Calculated properties

1. scheelite-type europium orthoniobate: DFT-HSE06 magnetic moment per atom 1.00 μ_B/atom